Computed values

Formula	Symmetry	Theory	Result
BaAg2	P6/mmm	r²SCAN	percent expansion of the a axis for 1% volume expansion 0.17; percentage change in lattice constant c for a volume change of 1% 0.67
WYB4	Pbam	r²SCAN	percent expansion of the a axis for 1% volume expansion 0.33; per cent change in b-axis length for a unit-cell volume change of 1 per cent 0.32; percentage change in lattice constant c for a volume change of 1% 0.35
V2CoS4	C2/m	r²SCAN	percent expansion of the a axis for 1% volume expansion 0.43; per cent change in b-axis length for a unit-cell volume change of 1 per cent 0.29; percentage change in lattice constant c for a volume change of 1% 0.28
ScNiSn	P-62m	r²SCAN	percent expansion of the a axis for 1% volume expansion 0.28; percentage change in lattice constant c for a volume change of 1% 0.44
Al8Fe4Yb	I4/mmm	r²SCAN	percent expansion of the a axis for 1% volume expansion 0.34; percentage change in lattice constant c for a volume change of 1% 0.33
Bi4O4Se3	Amm2	r²SCAN	percent expansion of the a axis for 1% volume expansion 0.28; per cent change in b-axis length for a unit-cell volume change of 1 per cent 0.17; percentage change in lattice constant c for a volume change of 1% 0.55
CoGaGe	P4/nmm	r²SCAN	percent expansion of the a axis for 1% volume expansion 0.40; percentage change in lattice constant c for a volume change of 1% 0.20
GaMnY3S7	P6_3	r²SCAN	percent expansion of the a axis for 1% volume expansion 0.33; percentage change in lattice constant c for a volume change of 1% 0.34
Ga2MgSc2	P4/mbm	r²SCAN	percent expansion of the a axis for 1% volume expansion 0.30; percentage change in lattice constant c for a volume change of 1% 0.40
Cu2AgSbS4	I-42m	r²SCAN	percent expansion of the a axis for 1% volume expansion 0.33; percentage change in lattice constant c for a volume change of 1% 0.34
Sr7SnB6O18	R-3	r²SCAN	percent expansion of the a axis for 1% volume expansion 0.42; percentage change in lattice constant c for a volume change of 1% 0.16
Ni8Fe	I4/mmm	r²SCAN	percent expansion of the a axis for 1% volume expansion 0.33; percentage change in lattice constant c for a volume change of 1% 0.33
strontium orthogermanate	P2_1/c	r²SCAN	percent expansion of the a axis for 1% volume expansion 0.37; per cent change in b-axis length for a unit-cell volume change of 1 per cent 0.28; percentage change in lattice constant c for a volume change of 1% 0.36
MgBeSe2	I-42d	r²SCAN	percent expansion of the a axis for 1% volume expansion 0.27; percentage change in lattice constant c for a volume change of 1% 0.45
3R-molybdenum sulfide selenide	-	r²SCAN+rVV10	percent expansion of the a axis for 1% volume expansion 0.10; percentage change in lattice constant c for a volume change of 1% 0.80
2H-silver aluminate	-	r²SCAN	percent expansion of the a axis for 1% volume expansion 0.38; percentage change in lattice constant c for a volume change of 1% 0.24
copper selenophosphate	I-42m	r²SCAN	percent expansion of the a axis for 1% volume expansion 0.34; percentage change in lattice constant c for a volume change of 1% 0.33
Sn3Pd2NiLa3	P-62m	r²SCAN	percent expansion of the a axis for 1% volume expansion 0.37; percentage change in lattice constant c for a volume change of 1% 0.26
TlBa2YCu2O7	P4/mmm	r²SCAN	percent expansion of the a axis for 1% volume expansion 0.24; percentage change in lattice constant c for a volume change of 1% 0.52
Y2RhSi2	C2/m	r²SCAN	percent expansion of the a axis for 1% volume expansion 0.39; per cent change in b-axis length for a unit-cell volume change of 1 per cent 0.28; percentage change in lattice constant c for a volume change of 1% 0.33
HfTeO5	C2/c	r²SCAN	percent expansion of the a axis for 1% volume expansion 0.30; per cent change in b-axis length for a unit-cell volume change of 1 per cent 0.33; percentage change in lattice constant c for a volume change of 1% 0.40
CdCuAgGeSe4	I-4	r²SCAN+rVV10	percent expansion of the a axis for 1% volume expansion 0.28; percentage change in lattice constant c for a volume change of 1% 0.43
Mg2BaP2	P-3m1	r²SCAN+rVV10	percent expansion of the a axis for 1% volume expansion 0.34; percentage change in lattice constant c for a volume change of 1% 0.31
K7TaS6O24	R-3	r²SCAN	percent expansion of the a axis for 1% volume expansion 0.28; percentage change in lattice constant c for a volume change of 1% 0.45
Cu2SrO2	I4_1/amd	r²SCAN	percent expansion of the a axis for 1% volume expansion 0.50; percentage change in lattice constant c for a volume change of 1% 0.00
Ti2ZnN	P63/mmc	r²SCAN	percent expansion of the a axis for 1% volume expansion 0.31; percentage change in lattice constant c for a volume change of 1% 0.38
γ-titanium monohydride	P4_2/mmc	r²SCAN	percent expansion of the a axis for 1% volume expansion 0.37; percentage change in lattice constant c for a volume change of 1% 0.26
Pd3NiSi4	P2_1/m	r²SCAN	percent expansion of the a axis for 1% volume expansion 0.30; per cent change in b-axis length for a unit-cell volume change of 1 per cent 0.42; percentage change in lattice constant c for a volume change of 1% 0.28
vanadium beryllide	I4/mmm	r²SCAN	percent expansion of the a axis for 1% volume expansion 0.32; percentage change in lattice constant c for a volume change of 1% 0.35
Hf6ON	R-3	r²SCAN	percent expansion of the a axis for 1% volume expansion 0.33; percentage change in lattice constant c for a volume change of 1% 0.33
Zr5S8	R-3m	r²SCAN	percent expansion of the a axis for 1% volume expansion 0.27; percentage change in lattice constant c for a volume change of 1% 0.46
Au3Zr	Pmmn	r²SCAN	percent expansion of the a axis for 1% volume expansion 0.33; per cent change in b-axis length for a unit-cell volume change of 1 per cent 0.44; percentage change in lattice constant c for a volume change of 1% 0.23